Calculated properties

melt-quenched amorphous hafnium magnesium oxide (Mg/(Hf+Mg) = 0.22) by r2SCAN meta-GGA (remark: a learned potential made the glass) → static relative permittivity ε_r 17.5
melt-quenched amorphous ZrTiAlOx (Zr:Ti:Al = 56:23:21) by r2SCAN meta-GGA (remark: a learned potential made the glass) → static relative permittivity ε_r 21.5
melt-quenched amorphous SiC (atomic ratio Si:C = 58:42, 2.506 g/cc) by r2SCAN meta-GGA (remark: a learned potential made the glass) → static relative permittivity ε_r 15.8
melt-quenched amorphous Ge–Si–Te–Se (21 at.% Ge, 21 at.% Si, 27 at.% Te and 31 at.% Se) by r2SCAN meta-GGA (remark: a learned potential made the glass) → static relative permittivity ε_r 11.6